First-principles data

[r2SCAN+rVV10] slab model of the monoclinic ZrO₂ (011) surface (P21/c, free-standing, 8 cation layers), with 1 × (O replaced by 2 F) on each face per 38 Å² cell (remark: not checked against measurements): cation sublattice layer spacing L1–L2 (L1 at the surface, both faces averaged) = 1.438 Å, cation sublattice layer spacing L2–L3 (L1 at the surface, both faces averaged) = 2.205 Å, cation sublattice layer spacing L3–L4 (L1 at the surface, both faces averaged) = 1.535 Å, cation sublattice layer spacing L4–L5 (L1 at the surface, both faces averaged) = 2.163 Å
[r2SCAN+rVV10] a free-standing (-101) film of 8 cation layers cut from monoclinic (P21/c) HfO2, with 1 × (O replaced by 2 F) on each face per 35 Å² cell (remark: not checked against measurements): cation sublattice layer spacing L1–L2 (L1 at the surface, both faces averaged) = 1.843 Å, cation sublattice layer spacing L2–L3 (L1 at the surface, both faces averaged) = 2.048 Å, cation sublattice layer spacing L3–L4 (L1 at the surface, both faces averaged) = 1.978 Å, cation sublattice layer spacing L4–L5 (L1 at the surface, both faces averaged) = 1.970 Å
[r2SCAN+rVV10] slab model of the monoclinic Hf₀.₅Zr₀.₅O₂ (1̄01) surface (P21/c, free-standing, 3 cation layers), Hf and Zr in alternate planes, bare (remark: not checked against measurements; the film left that phase as it relaxed, and what it became depends on the search): cation sublattice layer spacing L1–L2 (L1 at the surface, both faces averaged) = 1.675 Å
[r2SCAN+rVV10] freestanding (001)-oriented brookite (Pbca) TiO₂ film 10 cation layers thick, indexed on a 9.2 × 5.4 × 5.1 Å cell, bare (remark: not checked against measurements): cation sublattice layer spacing L1–L2 (L1 at the surface, both faces averaged) = 2.795 Å, cation sublattice layer spacing L2–L3 (L1 at the surface, both faces averaged) = 2.551 Å, cation sublattice layer spacing L3–L4 (L1 at the surface, both faces averaged) = 2.559 Å, cation sublattice layer spacing L4–L5 (L1 at the surface, both faces averaged) = 2.556 Å, cation sublattice layer spacing L5–L6 (L1 at the surface, both faces averaged) = 2.563 Å